Calculated properties

We ran DFT-r2SCAN on a Zn atom (bonded to 4 O; 3.06 Å from the defect) at interstitial H (charge -1; as a hydroxyl; nearest metals Ga at 2.4 Å, Zn at 2.6 Å, Ga at 2.6 Å, In at 2.7 Å and In at 2.9 Å) in amorphous InGaZnO4 generated with a cooling rate of 3 K/ps (remark: such values missed their lab check; a learned potential made the glass; metals trap two of the electrons, and in HSE06 such forms are almost never as stable as charge +1; includes a lasting rearrangement of the glass) and found that its QCC C_Q for Zn-67 is 16.9 MHz and its quadrupolar asymmetry is 0.40. When a Zn atom (bonded to 5 O; to 6 O without the defect; 2.55 Å from the defect) at an O vacancy holding one H (charge -1; as H on metal; the missing O was bonded to 4 In; nearest metals Ga at 1.7 Å, In at 1.7 Å, In at 1.8 Å, In at 3.2 Å and Zn at 3.6 Å) in amorphous In-Ga-Zn oxide (In:Ga:Zn = 4:1:1) is calculated with DFT-r2SCAN (remark: such values missed their lab check; a learned potential made the glass; it may ionize in a larger cell; metals trap two of the electrons, and in HSE06 such forms are almost never as stable as charge +1), the QCC C_Q for Zn-67 is 17.8 MHz and the quadrupolar asymmetry is 0.22. When a Zn atom (bonded to 4 O at 1.89 to 2.04 Å) in non-crystalline Ga-Zn oxide of metal composition Ga:Zn = 1:2 (pristine structure from quench run 1) is calculated with HSE06 on r2SCAN geometries (remark: such values missed their lab check; a learned potential made the glass), the QCC C_Q for Zn-67 is 22.8 MHz. We ran LAK on r2SCAN geometries on a Zn atom (bonded to 4 O; 3.73 Å from the defect) at an O vacancy (charge 0; the missing O was bonded to 1 In and 3 Zn; nearest metals In at 1.7 Å, Zn at 1.8 Å, Zn at 1.9 Å, Zn at 2.3 Å and Zn at 3.4 Å) in amorphous In-Zn oxide (In:Zn = 1:3) (remark: such values missed their lab check; a learned potential made the glass) and found that its QCC C_Q for Zn-67 is 29.7 MHz. When a Zn atom (bonded to 4 O at 1.95 to 2.03 Å) in a-In–Ga–Zn–O with cation ratio In:Ga:Zn = 2:1:1 (pristine structure from quench run 4) is calculated with DFT-r2SCAN (remark: such values missed their lab check; a learned potential made the glass), the QCC C_Q for Zn-67 is -19.2 MHz and the quadrupolar asymmetry is 0.71. When a Zn atom (bonded to 4 O; 3.46 Å from the defect) at an O vacancy holding one H (charge +1; as H on metal; the missing O was bonded to 2 In and 1 Zn; nearest metals Zn at 1.9 Å, In at 1.9 Å, In at 2.1 Å, Zn at 3.4 Å and Zn at 3.5 Å) in amorphous In-Zn oxide (In:Zn = 1:1) is calculated with LAK on r2SCAN geometries (remark: such values missed their lab check; a learned potential made the glass), the QCC C_Q for Zn-67 is 24.2 MHz. When a Zn atom (bonded to 4 O at 1.92 to 2.12 Å) in non-crystalline Ga-Zn oxide of metal composition Ga:Zn = 1:1 (pristine structure from quench run 2) is calculated with DFT-r2SCAN (remark: such values missed their lab check; a learned potential made the glass; the sign means little, as η is near 1), the QCC C_Q for Zn-67 is -23.2 MHz and the quadrupolar asymmetry is 0.90. We ran LAK on r2SCAN geometries on a Zn atom (bonded to 4 O; 2.43 Å from the defect) at interstitial H (charge -1; as a hydroxyl; nearest metals Zn at 2.4 Å, Zn at 2.5 Å, In at 2.7 Å, Zn at 2.8 Å and Zn at 3.3 Å) in a-In–Ga–Zn–O with cation ratio In:Ga:Zn = 1:1:2 (remark: such values missed their lab check; a learned potential made the glass; metals trap two of the electrons, and in HSE06 such forms are almost never as stable as charge +1; includes a lasting rearrangement of the glass) and found that its QCC C_Q for Zn-67 is 18.4 MHz. When a Zn atom (bonded to 4 O; to 5 O without the defect; 2.37 Å from the defect) at an O vacancy holding one H (charge -1; as H on metal; the missing O was bonded to 1 In, 1 Ga and 2 Zn; nearest metals Zn at 1.6 Å, In at 1.6 Å, Zn at 2.1 Å, Zn at 2.4 Å and Ga at 2.9 Å) in a-In–Ga–Zn–O with cation ratio In:Ga:Zn = 1:1:4 is calculated with DFT-r2SCAN (remark: such values missed their lab check; a learned potential made the glass; it may ionize in a larger cell; metals trap two of the electrons, and in HSE06 such forms are almost never as stable as charge +1), the QCC C_Q for Zn-67 is 20.3 MHz and the quadrupolar asymmetry is 0.58. We ran LAK on r2SCAN geometries on a Zn atom (bonded to 4 O; 3.25 Å from the defect) at interstitial H (charge +1; as a hydroxyl; nearest metals Ga at 2.3 Å, Zn at 2.5 Å, In at 2.6 Å, In at 2.9 Å and Ga at 2.9 Å) in a-In–Ga–Zn–O with cation ratio In:Ga:Zn = 1:3:6 (remark: such values missed their lab check; a learned potential made the glass) and found that its QCC C_Q for Zn-67 is 28.8 MHz. When a Zn atom (bonded to 4 O; 2.92 Å from the defect) at an O vacancy (charge +2; the missing O was bonded to 4 Zn; nearest metals Zn at 1.7 Å, Zn at 2.1 Å, Zn at 2.9 Å, Zn at 2.9 Å and Zn at 3.0 Å) in non-crystalline In-Zn oxide of metal composition In:Zn = 1:5 is calculated with HSE06 on r2SCAN geometries (remark: such values missed their lab check; a learned potential made the glass), the QCC C_Q for Zn-67 is 28.0 MHz. When a Zn atom (bonded to 5 O; 2.64 Å from the defect) at interstitial H (charge +1; as a hydroxyl; nearest metals Zn at 2.3 Å, In at 2.6 Å, In at 2.6 Å, Zn at 2.6 Å and In at 2.9 Å) in non-crystalline In-Zn oxide of metal composition In:Zn = 2:1 is calculated with DFT-r2SCAN (remark: such values missed their lab check; a learned potential made the glass; the sign means little, as η is near 1), the QCC C_Q for Zn-67 is 4.3 MHz and the quadrupolar asymmetry is 0.97. We ran HSE06 on r2SCAN geometries on a Zn atom (neighbours O at 1.96, 1.99 and 2.08 Å; H at 1.61 Å; nearest metal Zn at 2.89 Å; 1.61 Å from the defect) at an O vacancy holding one H (charge -1; as H on metal; the missing O was bonded to 1 In and 2 Zn; nearest metals Zn at 1.9 Å, Zn at 2.2 Å, In at 2.4 Å, In at 2.8 Å and Zn at 3.1 Å) in a-In–Ga–Zn–O with cation ratio In:Ga:Zn = 2:1:3 (remark: such values missed their lab check; a learned potential made the glass; it may ionize in a larger cell; metals trap two of the electrons, and in HSE06 such forms are almost never as stable as charge +1) and found that its QCC C_Q for Zn-67 is 23.1 MHz and its quadrupolar asymmetry is 0.85. We ran HSE06 on r2SCAN geometries on a Zn atom (bonded to 4 O at 1.91 to 2.02 Å) in a-In–Ga–Zn–O with cation ratio In:Ga:Zn = 2:1:2 (pristine structure from quench run 3) (remark: such values missed their lab check; a learned potential made the glass) and found that its QCC C_Q for Zn-67 is 20.2 MHz. We ran HSE06 on r2SCAN geometries on a Zn atom (bonded to 4 O at 1.95 to 2.02 Å) in amorphous In-Ga-Zn oxide (In:Ga:Zn = 1:3:2) (defect-free, quenched sample 1) (remark: such values missed their lab check; a learned potential made the glass) and found that its QCC C_Q for Zn-67 is 23.9 MHz. When a Zn atom (bonded to 4 O at 1.89 to 2.11 Å) in a-In–Ga–Zn–O with cation ratio In:Ga:Zn = 4:2:3 (pristine structure from quench run 3) is calculated with DFT-r2SCAN (remark: such values missed their lab check; a learned potential made the glass; the sign means little, as η is near 1), the QCC C_Q for Zn-67 is -25.1 MHz and the quadrupolar asymmetry is 0.98.